Al3Sc (Pm-3m), randomly placed Nb atoms on Sc sites, 2.9 per 100 lattice sites, or 12% of the Sc sites, atoms at rest, averaged over directions / r2SCAN + Kubo-Greenwood on PBEsol geometries (remark: the extrapolation to zero broadening is over 20% unsure) / residual electrical resistivity: 15.6 μΩ-cm / residual resistivity per unit defect concentration: 5.4 μΩ cm per % of sites
Ru (P63/mmc), randomly placed Ge atoms on Ru sites, 6.2 per 100 lattice sites, atoms at rest, averaged over directions / r2SCAN + Kubo-Greenwood on PBEsol geometries / residual electrical resistivity: 50.4 μΩ-cm / residual resistivity per unit defect concentration: 8.1 μΩ cm per % of sites
Ir (Fm-3m, cubic), Ru randomly substituted for Ir, N_defects/N_sites = 12.0/100, static ions, directional average / PBEsol + Kubo-Greenwood (remark: spin-orbit coupling, which is left out, would probably raise it) / residual electrical resistivity: 1.6 μΩ-cm / residual resistivity per unit defect concentration: 0.13 μΩ cm per % of sites
W (Im-3m, cubic), Ta randomly substituted for W, N_defects/N_sites = 25.0/100, static ions, directional average / PBEsol + Kubo-Greenwood (remark: the extrapolation to zero broadening is over 20% unsure; spin-orbit coupling, which is left out, would probably raise it) / residual electrical resistivity: 5.8 μΩ-cm / residual resistivity per unit defect concentration: 0.23 μΩ cm per % of sites